First-principles data

r2SCAN gives monoclinic strontium sulphite [P2_1/m, #11] a conduction-band effective mass of 1.10 mₑ.

r2SCAN gives triclinic AgCu6VMo5O24 [P1, #1] a conduction-band effective mass of 44.00 mₑ.

r2SCAN predicts that BaCdO2 [Pnma] has a conduction-band effective mass of 0.34 mₑ.

r²SCAN+rVV10 predicts that rhombohedral CdAlAsSe [R3m, #160] has a conduction-band effective mass of 0.13 mₑ.

r2SCAN gives Bi2InGaO6 [P21/c] a conduction-band effective mass of 0.84 mₑ.

r²SCAN+rVV10 predicts that EuAt2 [P-3m1] has a conduction-band effective mass of 0.70 mₑ.

r²SCAN+rVV10 predicts that monoclinic SrH2Cl2 [C2/m, #12] has a conduction-band effective mass of 1.40 mₑ.

r²SCAN+rVV10 predicts that monoclinic C16H8F2N2O2 [P2_1/c, #14] has a conduction-band effective mass of 6.50 mₑ.

r²SCAN+rVV10 predicts that monoclinic PrSmCl3 [C2/m, #12] has a conduction-band effective mass of 1.80 mₑ.

r²SCAN+rVV10 predicts that NaGa2Br3 [I4/mmm] has a conduction-band effective mass of 0.34 mₑ.

r2SCAN gives orthorhombic RbLiNp2S4 [Cmcm, #63] a conduction-band effective mass of 1.10 mₑ.

r²SCAN+rVV10 predicts that monoclinic CH4NaO7P2Sm [P2_1/c, #14] has a conduction-band effective mass of 0.64 mₑ.